Simulation summary

## [CrO3F]⁻ anion in water, singlet with a tetrahedral ligand arrangement
ωB97M-V/SMD//B3LYP-D4 with no outer waters results
Cr-F bond order (Wiberg): 0.55
Wiberg bond index between chromium and the oxo oxygen: 1.59

## CrO3F2²⁻ (aq), trigonal bipyramidal, spin multiplicity 1
ωB97M-V/SMD//B3LYP-D4 with no outer waters results
Cr-F bond order (Wiberg): 0.35
Wiberg bond index between chromium and the oxo oxygen: 1.55